Calculated properties

Formula & Space group & Case & Functional & CBM effective mass [m₀] & experiment \\
\hline
alpha-cristobalite silicon(IV) oxide & P4$_{1}$2$_{1}$2 & +2.4% [100] uniaxial strain, lateral dimensions fixed & DFT-PBEsol & 0.55 & SiO2 (amorphous): electron mass 0.5 m_e (film, tunnelling effective mass, thermally grown thin oxide, Fowler-Nordheim tunnelling) \\